Computed values

Within r2SCAN on HSE06 geometries, the carbon self-interstitial complexed with substitutional aluminum in diamond (C) (charge 0, spin 1/2, about C1 symmetry, nucleus: C with 4 C at 1.42 to 1.57 Å and 1 Al at 2.24 Å, 2.2 Å from the atom with the most spin) (remark: in a test radical the isotropic part was over 25% off the all-electron value) is found to have an A_iso(¹³C) of 59.5 MHz and a b(¹³C) (where A∥ = a + 2b) of 4.84 MHz.